Calculated properties

[DFT (r2SCAN)] cobalt disilicide (Fm-3m), (111) cleavage with B replacing Si atoms at the fracture plane, fluorite-type structure, 2.05 B per nm² (1 per 4 primitive surface cells), charge-neutral cell, cleaved between atomic planes 1.53 Å apart, Si-terminated on both sides (remark: not checked against measurements): E_seg per B atom (bulk → relaxed cleavage surface, negative values weaken cohesion) = -0.55 eV, relative shift of the relaxed separation work from the pure-crystal value = -5.4 %, ideal work of separation to form two relaxed surfaces = 3.18 J/m²
[B3LYP-D4/C-PCM] the first transition state in the aqueous cleavage of the Si-O bond of Si(CH=CH2)(CH3)2-OSiH3 (a cluster model of a silylated oxide or low-k film) by HF, 3 further explicit waters, etchant at 1 mol/L, associative path; at this point: Si-F forms and 2 H transfers: Si(central)–O(leaving) bond length = 1.807 angstrom, imaginary-mode frequency ν_i (magnitude) = 302 1/cm, silicon–fluorine separation along the forming bond = 2.039 angstrom, bond angle between the attacking and departing groups = 174 degrees
[r2SCAN+rVV10] a shorted capacitor of polar (Pca21) ZrO2 (111) between Pd(111) electrodes, 6 cation planes thick, fcc Pd strained to fit the film, abrupt single-domain model, polarization counted from cubic fluorite, at the interface that the polarization points toward (remark: not checked against measurements): interface distance d from the film's terminal cations to the electrode's first atomic layer = 2.73 angstrom, Δz_buckling (first electrode layer) = 0.25 angstrom, Bader charge per unit area of the electrode half nearer the interface = -1.16 e/nm², mean Bader charge q_Bader of the film's outermost O = -1.25 e, largest outward offset of the film's O from its terminal cation layer = 0.81 angstrom
[BEEF-vdW on rev-vdW-DF2 geometries] clean MgO(100), ordered monolayer of the amine C18H39N (R-NH2 → RNH2*, R = octadecyl) (remark: this kind of calculation missed its lab check): SAM packing density with the lowest energy per adsorbate (3.25 vs 3.79 vs 4.55) = 3.25 molecules/nm²
[LAK on r2SCAN geometries] amorphous In-Ga mixed oxide with a molar In-to-Ga ratio of 1:2, Ga atom (bonded to 6 O; to 4 O without the defect; 3.02 Å from the defect) at an O vacancy holding two H (charge +2; as one H on metal and a hydroxyl; the missing O was bonded to 2 In and 1 Ga; nearest metals Ga at 1.9 Å, In at 2.3 Å, In at 2.4 Å, In at 3.4 Å and Ga at 3.5 Å) (remark: such values missed their lab check; a learned potential made the glass; includes a lasting rearrangement of the glass; the sign means little, as η is near 1): ⁷¹Ga quadrupolar coupling constant C_Q = -11.0 MHz
[DFT (LDA)] a (110) superlattice of perovskite CaTiO3 and CaZrO3, 1 and 1 cation planes in turn, stress-free, space group P21/c, pseudocubic axes a ≤ b, single domain at 0 K and fixed strain (remark: the same calculation in r2SCAN+rVV10 missed its lab check; r2SCAN+rVV10 overestimates undoped CaTiO3's permittivity): isotropic average of the static dielectric tensor = 32.8, static dielectric constant perpendicular to the layers = 35.0, static k-value in the a direction = 35.1, ε_b(0) = 36.6, static relative permittivity along the c axis = 26.6
[ωB97M-V//r2SCAN+rVV10] trisilylamine adsorbed on bare wurtzite ZnO(10-10), associative (non-dissociative) adsorption at 0.75 nm⁻² (remark: not checked against measurements; at best metastable, as a reacted form is lower in r2SCAN+rVV10): electronic adsorption energy ΔE_ads, exothermic negative = -1.23 eV
[r2SCAN+rVV10] WCl5 on the fully Si–CH3 terminated Si(111) surface, associative (non-dissociative) adsorption at 0.87 nm⁻² (remark: the gap nearly closes, so it's sensitive to the cell and method): adsorbate charge state from Bader charge analysis (net charge, electron gain negative) = -0.30 e, E_vac(after adsorption) − E_vac(before adsorption) = 1.23 eV, absolute value of the Hirshfeld magnetic moment on the adsorbate = 1.31 μ_B
[rev-vdW-DF2] C2H6 adsorbed on bare Ti-terminated TiN(111), coverage 1.08 per nm², reacted: split into C2H2 (on Ti) and 4 × H (on Ti), 4 C-H bonds opened (remark: the same calculation in r2SCAN+rVV10 missed its lab check; other products may be lower): reactive chemisorption energy, gas-phase reference (negative = exothermic) = -5.39 eV
[DD-PBE0 on HSE06 geometries] zinc-blende GaAs (F-43m), Sn on Ga's site next to a vacancy of Ga, charge -1, spin 1/2, about C1 symmetry, nucleus: As with 3 Ga at 2.42 to 2.45 Å, 3.66 Å from the atom with the most spin (remark: probably depends on the cell's size; sensitive to the k-mesh): arsenic-75 quadrupolar coupling constant C_Q = -47.8 MHz, Voronoi atomic spin population ρ = 0.046 electrons
[BEEF-vdW on rev-vdW-DF2 geometries] clean RuAl(110), ordered monolayer of the amine C12H27N (R-NH2 → RNH2*, R = dodecyl), 3.19 molecules/nm², 2 per cell (remark: not checked against measurements; r2SCAN+rVV10's magnetism here may be an artefact): energy of reaction per attached molecule starting from the unfunctionalised substrate and the gas (negative if downhill) = -1.47 eV, bare-surface work function Φ_0 = 4.91 eV
[DFT (r2SCAN)] rock salt Al0.67Sc0.33N with As on 8.33% of the anion sites, σ = 0, single SQS configuration, Al32Sc16N44As4 (remark: not checked against measurements): lattice parameter a = 4.362 angstrom
[LAK on r2SCAN geometries] amorphous Ga-Zn mixed oxide with a molar Ga-to-Zn ratio of 2:1, O atom (bonded to 3 Ga at 1.86 to 2.21 Å), defect-free, melt-quenched sample 4 (remark: such values missed their lab check; a learned potential made the glass): ¹⁷O NMR quadrupolar coupling parameter C_Q = 6.14 MHz
[RPBE on r2SCAN geometries] tantalum disilicide (P6222), hafnium diffusion via vacancies, substitutional on the Ta site, paired with a Ta vacancy, chemical potentials limited by the elemental phases or spontaneous vacancy formation, competing compounds neglected (remark: the same calculation in r2SCAN missed its lab check; an upper bound; diffusion in real samples may be far faster): activation energy of diffusion with equilibrium vacancies, Ta-rich = 8.30 eV, activation energy of diffusion with equilibrium vacancies, Si-rich = 6.97 eV
[r2SCAN+rVV10] amorphous InGaZnO4, reaction Zn-O + CH3OH → Zn-OCH3 + H-O of one molecule with one Zn-O bond, at one 2.01 Å bond picked as typical, with the attacked Zn bonded to 4 O, and the leaving O to 2 Zn and 2 In at angles of 107°, 118° and 127° to the bond (remark: a learned potential made the glass; other bonds change too; the molecule falls apart with no barrier; includes a lasting rearrangement of the glass): zero-point contribution to the energy of reaction (referenced to the isolated molecule and pristine glass) = 0.12 eV
[DFT (r2SCAN)] alpha-aluminum oxide (R-3c), point defect Pt_i, μ_tot(q = +3) = 1 μB, μ_tot(q = +2) = 0 μB (remark: the same atoms are lower as another defect; a lower electronic state was found; such values missed their lab check): Franck–Condon shift d_FC in charge state +3, from the geometry of charge state +2 = 1.49 eV, S_HR in charge state +3, from the geometry of charge state +2 = 29, energy of the effective phonon mode at charge +3, 1D configuration coordinate for the +3/+2 transition = 44 meV, Franck–Condon shift d_FC in charge state +2, from the geometry of charge state +3 = 1.62 eV, S_HR in charge state +2, from the geometry of charge state +3 = 31, energy of the effective phonon mode at charge +2, 1D configuration coordinate for the +3/+2 transition = 45 meV
[r2SCAN+rVV10] trisilylamine adsorbed on α-cristobalite SiO2(101) with 4.9 F per nm², associative (non-dissociative) adsorption at 0.61 nm⁻²: energy cost of deforming the surface to its adsorbed geometry = 0.00 eV, deformation energy of the adsorbate = 0.01 eV, interaction energy of the strained adsorbate and surface in the distortion/interaction analysis = -0.42 eV, ΔE_c,nl on adsorption (nonlocal dispersion term) = -0.27 eV
[RPBE on r2SCAN geometries] Li on Ru's site in amorphous Ru50Ti50, mean over sites (remark: not checked against measurements; a learned potential made the glass): substitutional defect formation energy (bulk Li and bulk Ru reservoirs) = 0.89 eV
[hybrid DFT (HSE06)] near-interface O vacancy complexed with 2 H atoms at Si4O5N2/Si(001), depth in a-Si4O5N2 = 4.7 Å, relative to interface 1 (remark: one site in one model; one charge is only metastable; the passivant doesn't stay bonded at the defect; its depth differs with its charge; this method missed its lab check): trap energy E_T − E_V for the +1/0 transition, referenced to the Si valence band = -3.75 eV
[PBEsol on r2SCAN geometries] niobium disilicide (P6222), zirconium diffusion via vacancies, substitutional on the Nb site, paired with V_Nb (remark: the same calculation in r2SCAN missed its lab check; an upper bound): activation energy of diffusion at a fixed vacancy concentration = 4.79 eV
[hybrid DFT (HSE06)] Ge monovacancy in the vicinity of the Si0.5Ge0.5(001)/SiO2 interface with Si0.5Ge0.5 epitaxially strained to Si, Si0.5Ge0.5 side of interface 1, d = 4.9 Å, NN = 2 Ge + 2 Si (remark: one site in one model; the defect moves or rebonds away from this site; its rebonding leaves an atom further out short of a bond; not converged with the cell's size; this method missed its lab check): ε(-1/-2) − E_VBM, Si0.5Ge0.5 = 0.23 eV, energy from the -1/-2 defect transition level up to the Si0.5Ge0.5 CBM = 0.51 eV, (-1/-2) charge transition level above the VBM of amorphous SiO2 = 4.20 eV, separation between the amorphous SiO2 conduction-band edge and the -1/-2 trap level, E_C − E_t = 3.27 eV
[DFT-PBEsol] Mo3Al (Pm-3n), Cr3Si-type structure, in tension along [100], other stresses relaxed (remark: the same calculation in r2SCAN missed its lab check; in r2SCAN an instability sets in before the peak): ideal tensile strength (first maximum of the true stress) = 41.6 GPa
[hybrid DFT (HSE06)] C (Fd-3m), Li on C's site, net spin 2 μB at charge +1 and 3 μB at charge 0 (remark: the spin is unsure; such barriers missed their lab check, and real ones can be far lower): E_b (Marcus), hole capture, q = 0 = 0.40 eV
[RPBE ΔSCF on r2SCAN+rVV10 geometries] bare Co(0001) surface, C atom (in C2H5; bonded to 3 H and C, and to Co of the surface) of the adsorbed product of the step ZnEt* → Zn* + Et* (earlier: ZnEt2 dissociates at its bond to Et), coverage = 1.19/nm2 (remark: not checked against measurements; the product may have lower forms): C 1s core-level shift vs. C bonded to 3 H and C in gaseous DEZ (adsorbate-free surface work function added) = -0.75 eV
[harmonic transition-state theory on RPBE//rev-vdW-DF2] reaction SiH3CH3* → CH3* + SiH3* on Si-terminated MnP-type RhSi(011) (axes b < a < c) precovered with 4.4 PF3 per nm², lateral cell area: 1.58 nm² (remark: only an estimate, as no saddle converged): log10 k_b (s⁻¹ per site, unit coverages) at 300 °C = -5.0, log10 of the reactive sticking coefficient at 300 °C, neglecting site blocking by the layer = -30.7
[r2SCAN+rVV10 on r2SCAN geometries] interstitial Li in amorphous GeSe, charge state q = +1, arithmetic mean over cells (remark: not checked against measurements; a learned potential made the glass): E_m for migration 10 Å away from the lowest-energy site = 0.55 eV
[RPBE] regular As-As bond near the Al2O3/As-terminated GaAs(001) interface, 1.5 Å into the GaAs from interface 2, the lower As-terminated (001) face of GaAs against Al2O3, total charge 0, reaction: As-As + H2O → As-OH + H-As (remark: one path at one site in one model; may include a change elsewhere in the stack; more than one step, with one saddle converged; not checked against measurements): apparent activation energy relative to the separated neutral site and gas-phase H2O = 2.10 eV
[TASK on r2SCAN geometries] rutile GeO2 (P42/mnm) with Hf on 4.17% of the Ge sites (1.5×10²¹ cm⁻³), periodic array of neutral dopants, at the undoped r2SCAN lattice, no spin-orbit coupling (remark: not checked against measurements): free carriers per dopant in the host bands = 0.00
[rev-vdW-DF2] hydroxylated m-ZrO2 (-111) facet with 4.5 bridging OH groups per nm², ordered monolayer of the silanetriol C4H12O3Si (O-H* + R-Si(OH)3 → O-Si(OH)2R* + H2O, R = butyl), 2.25 molecules/nm², 1 per cell (remark: not checked against measurements; the silanes aren't cross-linked; protons moved, so the layer isn't quite the equation's product; includes a rearrangement of the surface): energy of reaction per attached molecule starting from the unfunctionalised substrate and the gas (negative if downhill) = -1.75 eV, energy change per unit area on reaction of the gas with the uncoated surface (negative if energy is released) = -3.9 eV/nm²
[harmonic transition-state theory on r2SCAN+rVV10//rev-vdW-DF2] MoO(OH)Cl2* → MoO2Cl2* + H* on the Si-terminated Mo5Si3(110) surface (remark: the same calculation in rev-vdW-DF2 missed its lab check on barriers; a bond is so stretched that an adsorbate may be little more than its pieces): lg(k_fwd/s⁻¹) at 200 °C = -1.3, lg(k_fwd/s⁻¹) at 300 °C = 1.3, lg(k_fwd/s⁻¹) at 400 °C = 3.0
[transition-state theory on r2SCAN+rVV10] adsorbed Co monomer on Cu(110) stretched biaxially by 1.5% (remark: not checked against measurements; the adatom is metastable, as it's lower once it enters or rearranges the surface; the prefactor is assumed, and may be tenfold off): per-path rate constant for adatom exchange with a surface atom at 25 °C = 1.3e+06 s⁻¹, per-path rate constant for adatom exchange with a surface atom at 100 °C = 2.3e+07 s⁻¹, per-path rate constant for adatom exchange with a surface atom at 250 °C = 6.4e+08 s⁻¹, per-path rate constant for adatom exchange with a surface atom at 400 °C = 4.1e+09 s⁻¹
[r2SCAN+rVV10] Ti(OiPr)4 adsorbed on fluorinated bixbyite Y2O3(111), with 3.1 bridging F per nm², associative (non-dissociative) adsorption at 0.52 nm⁻²: closest bonding distance of adsorbate O to surface Y = 2.39 angstrom, closest bonding distance of adsorbate Ti to surface O = 1.95 angstrom, largest Ti-O bond length change upon adsorption = 0.134 angstrom, largest C-O bond length change upon adsorption = 0.016 angstrom